Calculated properties

initially bare Rh(100), after adsorbing 7.0 I per nm², 1.15 nm² cell / r²SCAN+rVV10 (remark: its electronic state is in doubt; r2SCAN+rVV10's magnetism here may be an artefact; this method missed its lab check on level shifts) / Φ 3.83 eV / work function change relative to the unmodified surface -1.37 eV
initially clean Ru(10-10) after adsorption of 13.1 H atoms per nm², periodic surface cell, 0.92 nm² in area / rev-vdW-DF2//r²SCAN+rVV10 (remark: r2SCAN+rVV10 missed its lab check on level shifts; r2SCAN+rVV10's magnetism here may be an artefact) / Φ 5.55 eV / work function change relative to the unmodified surface 0.53 eV